Computed values

transfer of one H atom from adsorbed C6H6 to the Mo(111) surface to leave adsorbed cyclo[CCHCHCHCHCH] | rev-vdW-DF2 (remark: this method missed its lab check) | forward activation barrier from the adsorbed reactant 1.04 eV | transition-state energy referenced to the vapour-phase reactant -0.92 eV
surface reaction CHCOH_ads → CCOH_ads + H_ads on single-crystal Ru(0001) | r2SCAN+rVV10//rev-vdW-DF2 (remark: the same calculation in rev-vdW-DF2 missed its lab check) | forward activation barrier from the adsorbed reactant 0.73 eV | transition-state energy referenced to the vapour-phase reactant -3.24 eV